First-principles data

At the ωB97X-D3(BJ) level, the gas-phase proton-transfer ligand exchange between MoOF₄ and CH₃CH(CH₃)OH forming MoO(CH₃CH(CH₃)O)F₃ + HF shows a Mo–F bond distance (reacting bond, first reactant) of 1.84 Å, a Mo–F Mayer bond order in the first reactant (reacting bond) of 0.90, a net charge on the Mo atom in reactant 1 by Hirshfeld partitioning of 1.13 e, a H–O interatomic distance for the bond undergoing reaction in the second reactant of 0.96 Å and a H–O Mayer bond order in the second reactant (reacting bond) of 0.98.